Formula, Symmetry, Case, Functional, Remark, Result
C, Fd-3m, "Na on C's site, charge +1, 2 unpaired electrons, no free-carrier scattering", r2SCAN + T-matrix and Boltzmann transport, "this method missed its lab check on dopants that give free carriers; leaves out scattering by the defect's spin or reorientation; rough, as its spin state depends on the k-points", threshold defect concentration (lowering the lattice thermal conductivity at 300 K by 10%) 1.5e+18 cm⁻³; threshold defect concentration (lowering the lattice thermal conductivity at 300 K by 50%) 2.2e+19 cm⁻³
copper dialuminide, I4/mcm, "free-standing [001] NW (diameter 0.65 nm), 11 atoms/cell, cell formula Al₇Cu₄, 300 K, I ∥ wire axis", PBEsol on rescaled r2SCAN geometries, not checked against measurements; partly reconstructed from the ideal cut, ballistic conductance (Fermi level shifted by -0.2 eV) 2.96 G₀; ballistic conductance (Fermi level shifted by -0.1 eV) 2.99 G₀; ballistic conductance (Fermi level shifted by +0.1 eV) 2.31 G₀; ballistic conductance (Fermi level shifted by +0.2 eV) 0.448 G₀
Ga₂O₃ with an amorphous structure, -, "O atom (bonded to 3 Ga at 1.83 to 2.11 Å), quenched, defect-free, sample ID 4", r²SCAN, such values missed their lab check; a learned potential made the glass, quadrupole coupling C_Q of ¹⁷O 5.18 MHz; field-gradient asymmetry η 0.11
Si(001)-(2×1):Cl with rebonded SB steps, -, "reaction H2(g) + Cl* → H* + HCl(g) (exchange with a surface group; the two bonds swap partners) at a surface Si atom that is rebonded to a step, 4.73 nm² surface cell", rev-vdW-DF2//r2SCAN+rVV10, not checked against measurements, activation barrier (from the adsorbed state) 1.92 eV; transition-state energy (relative to the separated reactants) 1.84 eV; reverse barrier (from the adsorbed products) 0.97 eV
RuF adsorbed on Ru(0001) precovered with 15.7 Si per nm², -, 1.02 nm² cell, rev-vdW-DF2, the layer is metastable, shortest bond from adsorbate Ru to surface Si 2.27 Å; Ru-F bond length within the adsorbate 1.88 Å
amorphous In-Ga-Zn oxide (In:Ga:Zn = 10:1:1), -, "O atom (bonded to 3 In; 2.63 Å from the defect) at interstitial H (charge -1; as H on metal; nearest metals In at 1.8 Å, In at 2.1 Å, In at 2.8 Å, In at 2.8 Å and In at 2.8 Å)", HSE06 on r2SCAN geometries, "such values missed their lab check; a learned potential made the glass; usually not the lowest form at this charge; the sign means little, as η is near 1", quadrupole coupling C_Q of ¹⁷O -4.84 MHz
a-Ta₂O₅ slab with 4.7 surface OH per nm², -, "reaction O-H* + MoO2Cl2 → O-MoO2Cl* + HCl at a full inhibitor layer of trimethoxy(propyl)silane (bound by Si(nPr)(OMe)3 + H* → SiC5H13O2* + CH4O; 1.6 per nm²), less one molecule per cell,, supercell area 1.27 nm², p_gas = 10 Pa", transition-state theory on optB88-vdW//r2SCAN+rVV10, not checked against measurements; an unconfirmed saddle; one patch of a glass that a learned potential made; the slab has a lower form; with estimated vibrations, "log10 of the net rate per site in s⁻¹, ignoring competing reactions (250 °C) 3.8; log10 of the net rate per site in s⁻¹, ignoring competing reactions (400 °C) 3.2; log10 of the net rate per site in s⁻¹, ignoring competing reactions (550 °C) 2.6"
bare (1̄11) surface of monoclinic HfO₂, -, "Cl atom (bonded to B) of intact adsorbed BCl3, coverage = 0.76/nm2", PBEsol ΔSCF on r2SCAN+rVV10 geometries, "its lab check passed, but had no case like this", "core-level Cl 2p3/2 binding energy (from the vacuum level of the adsorbate-free surface, calibrated to one measured line) 204.31 eV"